{"compound": "Ba2YV3O11", "space_group": "P21/c, monoclinic", "method": "r²SCAN", "energy offset between the first and second valence bands [eV]": 0.00}